DFT results

| Compound | Space group | Theory | Remark | Mixing enthalpy with respect to P-3m1 Ir3Si2 and P-3m1 Rh3Si2 [meV/atom] |
|---|---|---|---|---|
| monoclinic IrRh2Si2 | C2/m, no. 12 | r²SCAN+SOC | doubtful: it includes the strain energy of another functional's geometry | 8.459 |